First-principles data

HSE06+D3 gives Ga₄Sb₂SiTe (space group I-42m) a theoretical minimum direct band gap of 1.32 eV, a theoretical E_g^SOC of 0.89 eV, a calculated density of 5.36 g/cm^3 and an E_compound − E_competing phases of 26 meV/atom.

HSE06 predicts that montroydite (mercuric oxide) has a theoretical minimum direct band gap of 2.88 eV and a theoretical E_g^SOC of 2.41 eV. Experimentally, it has a band gap of 1.9 eV (montroydite).